We ran HSE on F on O's site in amorphous In-Ga-Zn oxide (In:Ga:Zn = 2:1:2) (at an O site originally bonded to Ga at 1.82 Å, Ga at 1.85 Å, Zn at 1.98 Å) (remark: a learned potential made the glass; not checked against measurements; one site in one model) and found that its Fermi level, counted upwards from the conduction band minimum, at which the ion takes two electrons and parts into a neutral O vacancy and a distant ion (charge +1) is 0.82 eV.

We ran HISS on Cl on O's site in amorphous In-Zn oxide (In:Zn = 1:3) (at an O site originally bonded to Zn at 1.97 Å, Zn at 1.99 Å, Zn at 2.06 Å, In at 2.22 Å) (remark: a learned potential made the glass; not checked against measurements; one site in one model) and found that its Fermi level, counted upwards from the conduction band minimum, at which the ion takes two electrons and parts into a neutral O vacancy and a distant ion (charge +1) is 0.76 eV.

When F on O's site in amorphous In-Ga-Zn oxide (In:Ga:Zn = 10:1:1) (at an O site originally bonded to In at 2.11 Å, In at 2.18 Å, In at 2.20 Å, In at 2.44 Å) is calculated with HSE (remark: a learned potential made the glass; not checked against measurements; one site in one model), the Fermi level, counted upwards from the conduction band minimum, at which the ion takes two electrons and parts into a neutral O vacancy and a distant ion (charge +1) is 1.07 eV.

We ran HISS on fluorine incorporated in place of oxygen in an amorphous In-Zn-O network (In-to-Zn ratio of 1 to 1) (mean over sites) (remark: a learned potential made the glass; not checked against measurements; the sites that gave a value needn't be typical; some of the neutral vacancies are shallow in r2SCAN, and may ionise in a larger cell) and found that its Fermi level, counted upwards from the conduction band minimum, at which the ion takes two electrons and parts into a neutral O vacancy and a distant ion (charge +1) is 0.47 eV.

When fluorine substituting for oxygen in amorphous InGaZnO4 (at an O site originally bonded to Ga at 1.81 Å, Zn at 2.00 Å, In at 2.10 Å) is calculated with r²SCAN (remark: a learned potential made the glass; not checked against measurements; one site in one model), the Fermi level, counted upwards from the conduction band minimum, at which the ion takes two electrons and parts into a neutral O vacancy and a distant ion (charge +1) is 0.60 eV.

When fluorine incorporated in place of oxygen in an amorphous Ga-Zn-O network (Ga-to-Zn ratio of 2 to 1) (at an O site originally bonded to Ga at 1.82 Å, Ga at 1.95 Å, Zn at 1.98 Å) is calculated with HSE06 (relaxed in HSE06) (remark: a learned potential made the glass; not checked against measurements; one site in one model), the Fermi level, counted upwards from the conduction band minimum, at which the ion takes two electrons and parts into a neutral O vacancy and a distant ion (charge +1) is 0.15 eV.

We ran HISS on Cl_O in amorphous In-Ga-Zn-O (In:Ga:Zn = 1:3:2) (mean over sites) (remark: a learned potential made the glass; not checked against measurements) and found that its Fermi level, counted upwards from the conduction band minimum, at which the ion takes two electrons and parts into a neutral O vacancy and a distant ion (charge +1) is -0.28 eV.

When F_O in amorphous In-Ga-Zn-O (In:Ga:Zn = 1:1:2) (at an O site originally bonded to Ga at 1.86 Å, Ga at 1.88 Å, Zn at 1.99 Å) is calculated with HSE (remark: a learned potential made the glass; not checked against measurements; one site in one model), the Fermi level, counted upwards from the conduction band minimum, at which the ion takes two electrons and parts into a neutral O vacancy and a distant ion (charge +1) is 0.60 eV.

We ran HSE06 (relaxed in HSE06) on F_O in amorphous In-Ga-Zn-O (In:Ga:Zn = 1:4:1) (at an O site originally bonded to Ga at 1.83 Å, Ga at 1.92 Å, Ga at 2.15 Å) (remark: a learned potential made the glass; not checked against measurements; one site in one model) and found that its Fermi level, counted upwards from the conduction band minimum, at which the ion takes two electrons and parts into a neutral O vacancy and a distant ion (charge +1) is 0.24 eV.

When F on O's site in amorphous In-Ga-Zn oxide (In:Ga:Zn = 5:1:3) (at an O site originally bonded to Zn at 2.10 Å, In at 2.10 Å, In at 2.12 Å, In at 2.33 Å) is calculated with DD-PBE0 (remark: a learned potential made the glass; not checked against measurements; one site in one model), the Fermi level, counted upwards from the conduction band minimum, at which the ion takes two electrons and parts into a neutral O vacancy and a distant ion (charge +1) is 0.42 eV.

We ran HSE06 (relaxed in HSE06) on chlorine incorporated in place of oxygen in an amorphous In-Ga-O network (In-to-Ga ratio of 1 to 2) (at an O site originally bonded to Ga at 1.83 Å, In at 2.06 Å, In at 2.15 Å) (remark: a learned potential made the glass; not checked against measurements; one site in one model) and found that its Fermi level, counted upwards from the conduction band minimum, at which the ion takes two electrons and parts into a neutral O vacancy and a distant ion (charge +1) is 0.26 eV.

When Cl on O's site in amorphous Ga-Zn oxide (Ga:Zn = 1:1) (at an O site originally bonded to Ga at 1.92 Å, Ga at 1.96 Å, Zn at 2.00 Å, Zn at 2.21 Å) is calculated with DD-PBE0 (remark: a learned potential made the glass; not checked against measurements; one site in one model), the Fermi level, counted upwards from the conduction band minimum, at which the ion takes two electrons and parts into a neutral O vacancy and a distant ion (charge +1) is 0.25 eV.

We ran HSE on fluorine incorporated in place of oxygen in an amorphous In-Zn-O network (In-to-Zn ratio of 1 to 5) (at an O site originally bonded to Zn at 1.96 Å, Zn at 1.98 Å, Zn at 2.00 Å, In at 2.23 Å) (remark: a learned potential made the glass; not checked against measurements; one site in one model) and found that its Fermi level, counted upwards from the conduction band minimum, at which the ion takes two electrons and parts into a neutral O vacancy and a distant ion (charge +1) is 0.96 eV.

When fluorine incorporated in place of oxygen in an amorphous Ga-Zn-O network (Ga-to-Zn ratio of 1 to 2) (at an O site originally bonded to Ga at 1.82 Å, Zn at 1.92 Å, Zn at 1.99 Å) is calculated with HISS (remark: a learned potential made the glass; not checked against measurements; one site in one model), the Fermi level, counted upwards from the conduction band minimum, at which the ion takes two electrons and parts into a neutral O vacancy and a distant ion (charge +1) is 0.00 eV.

We ran r²SCAN on fluorine incorporated in place of oxygen in an amorphous In-Zn-O network (In-to-Zn ratio of 5 to 1) (at an O site originally bonded to Zn at 1.86 Å, Zn at 1.98 Å, In at 2.04 Å) (remark: a learned potential made the glass; not checked against measurements; one site in one model) and found that its Fermi level, counted upwards from the conduction band minimum, at which the ion takes two electrons and parts into a neutral O vacancy and a distant ion (charge +1) is 0.50 eV.

We ran HISS on F_O in amorphous In-Ga-Zn-O (In:Ga:Zn = 3:2:1) (at an O site originally bonded to Ga at 1.84 Å, In at 2.08 Å, In at 2.11 Å) (remark: a learned potential made the glass; not checked against measurements; one site in one model) and found that its Fermi level, counted upwards from the conduction band minimum, at which the ion takes two electrons and parts into a neutral O vacancy and a distant ion (charge +1) is 0.36 eV.

When chlorine incorporated in place of oxygen in an amorphous In-Zn-O network (In-to-Zn ratio of 1 to 2) (at an O site originally bonded to Zn at 1.96 Å, Zn at 2.03 Å, In at 2.06 Å, In at 2.46 Å) is calculated with DD-PBE0 (remark: a learned potential made the glass; not checked against measurements; one site in one model; includes a lasting rearrangement of the glass), the Fermi level, counted upwards from the conduction band minimum, at which the ion takes two electrons and parts into a neutral O vacancy and a distant ion (charge +1) is 0.25 eV.

When fluorine incorporated in place of oxygen in an amorphous Ga-Zn-O network (Ga-to-Zn ratio of 1 to 5) (mean over sites) is calculated with HSE (remark: a learned potential made the glass; not checked against measurements), the Fermi level, counted upwards from the conduction band minimum, at which the ion takes two electrons and parts into a neutral O vacancy and a distant ion (charge +1) is 0.23 eV.